Simulation summary

LDA run on SnSi11 (Cm), -2.25% uniaxial strain along [001], other dimensions held finished: hole effective mass (harmonic mean over directions) = 0.212 m_e
PBEsol run on double perovskite Ba2YNbO6, under uniaxial strain of -3% in the [111] direction finished: hole effective mass (harmonic mean over directions) = 1.406 m_e, strain energy = 7.703 meV atom⁻¹, uniaxial tensile stress (negative in compression) = -5.588 GPa
PBE run on WMo3Se8 (Pmm2), +1.2% shear strain between [100] and [010] finished: hole effective mass (harmonic mean over directions) = 0.857 m_e
optB86b-vdW run on ordered Na0.5Li0.5S (P63/mmc, No. 194) finished: hole effective mass (harmonic mean over directions) = 0.954 m_e
RPBE run on ordered Cd0.5Zn0.5Al2O4 (F-43m, No. 216) (remark: doubtful) finished: hole effective mass (harmonic mean over directions) = 0.900 m_e
PBE run on Rb2PbSnBr6 (P4/mmm, No. 123) finished: hole effective mass (harmonic mean over directions) = 0.114 m_e
PBEsol run on K4SnO4 (P-1), -1.5% biaxial strain in the (001) plane (remark: doubtful) finished: hole effective mass (harmonic mean over directions) = 4.088 m_e
PBE run on SnS2 (Fd-3m, No. 227), under uniaxial strain of +1.6% in the [111] direction finished: hole effective mass (harmonic mean over directions) = 0.822 m_e
PBE run on ordered PbZr0.5Ti0.5O3 (I4/m, No. 87) finished: hole effective mass (harmonic mean over directions) = 0.714 m_e
WC run on YSc2AlN4 (Fmmm, No. 69) (remark: doubtful: the gap is so narrow that the bands may be inverted) finished: hole effective mass (harmonic mean over directions) = 0.300 m_e
r2SCAN run on ordered BaZr0.5Ti0.5O3 (Fm-3m, No. 225) (remark: doubtful) finished: hole effective mass (harmonic mean over directions) = 1.242 m_e
PBE run on CdHgPCl (Pmm2, No. 25), (010)-plane biaxial strain: +1.2% (remark: doubtful) finished: hole effective mass (harmonic mean over directions) = 0.501 m_e
PBEsol run on ordered CsCl0.6Br0.4 (Cmmm, No. 65), under uniaxial strain of -1% in the [010] direction finished: hole effective mass (harmonic mean over directions) = 1.237 m_e, strain energy = 0.318 meV atom⁻¹, uniaxial tensile stress (negative in compression) = -0.248 GPa
LDA run on GeY2S4 (I-4m2, No. 119) finished: hole effective mass (harmonic mean over directions) = 0.513 m_e
PBE run on ordered Ga0.4Al0.6P0.6As0.4 (Imm2, No. 44) finished: hole effective mass (harmonic mean over directions) = 0.241 m_e
PBE run on GaB3P4 (P-43m, No. 215) finished: hole effective mass (harmonic mean over directions) = 0.246 m_e, G_VRH = 110.5 GPa, isotropic Young's modulus in the Voigt–Reuss–Hill (VRH) scheme = 258.8 GPa, stiffness matrix element C11 = 251.8 GPa, stiffness matrix element C12 = 70.69 GPa
TASK run on PbHfSi2O8 (Imm2) finished: hole effective mass (harmonic mean over directions) = 1.634 m_e
PBEsol run on GaAl2BN4 (P3m1, No. 156) finished: hole effective mass (harmonic mean over directions) = 0.662 m_e
PBEsol run on HfO2 (P42/nmc) (remark: doubtful) finished: hole effective mass (harmonic mean over directions) = 1.248 m_e
PBEsol run on ordered Cd0.5Zn0.5S (P-4m2, No. 115), at 3 gigapascals finished: hole effective mass (harmonic mean over directions) = 0.320 m_e
LDA run on ordered ZnS0.2Te0.8 (R3m, No. 160) finished: hole effective mass (harmonic mean over directions) = 0.190 m_e
r2SCAN run on ordered CdAl1.5Ga0.5S4 (C2, No. 5), (010)-plane biaxial strain: +1.5% (remark: doubtful) finished: hole effective mass (harmonic mean over directions) = 1.084 m_e
r²SCAN+D3(BJ) run on Mg3Al2SnO8 (Cm, No. 8) (remark: doubtful) finished: hole effective mass (harmonic mean over directions) = 3.091 m_e
PBE run on Hf2ZrSnSe8 (I-42m, No. 121) finished: hole effective mass (harmonic mean over directions) = 0.424 m_e
mBJ run on Ti2GeO6 (C2, No. 5) (remark: doubtful) finished: hole effective mass (harmonic mean over directions) = 3.810 m_e
PBEsol run on Al2PBr, isolated sheet finished: hole effective mass (harmonic mean over directions) = 0.345 m_e
LDA run on Zn7S6Se (Imm2, No. 44), (001)-plane biaxial strain: -1.5% finished: hole effective mass (harmonic mean over directions) = 0.410 m_e, strain energy = 2.446 meV atom⁻¹, mean in-plane stress σ∥ (positive = tensile) = -1.400 GPa
PBEsol run on LaLuO3 (P-3m1, No. 164) (remark: doubtful) finished: hole effective mass (harmonic mean over directions) = 3.266 m_e
revTPSS run on MnSiCO (Cm, No. 8), (001)-plane biaxial strain: +1.5% finished: hole effective mass (harmonic mean over directions) = 1.175 m_e, largest single-site spin moment (m_max) = 4.186 Bohr magnetons
PBE run on ordered Hf0.5Zr0.5GeO4 (I-4, No. 82), (001)-plane biaxial strain: +1% (remark: doubtful) finished: hole effective mass (harmonic mean over directions) = 4.275 m_e
RPBE run on ordered In0.5Ga0.5Se0.25Te0.75 (Fmm2, No. 42), under biaxial strain of +3% in the (100) plane, other dimensions fixed finished: hole effective mass (harmonic mean over directions) = 0.545 m_e, strain energy = 6.588 meV atom⁻¹, mean in-plane stress σ∥ (positive = tensile) = 0.681 GPa
PBE+D3 run on LiAsSe2 (Cc, No. 9) finished: hole effective mass (harmonic mean over directions) = 0.665 m_e